Simulation summary

crystal	symmetry	case	functional	conduction band minimum below the vacuum level [eV]
Cu2FeAlO4	P-3m1	(10-10) surface, 12.2 Å film	r2SCAN+rVV10	4.80